{"formula": "RuCp adsorbed on Ru(0001) precovered with 3.9 CN per nm²", "case": "supercell area of 1.02 nm²", "xc": "rev-vdW-DF2", "shortest bond from adsorbate Ru to surface Ru [Å]": 2.52, "max. Ru-C bond length (adsorbate) [Å]": 2.25, "largest C-C bond length inside the adsorbate [Å]": 1.44}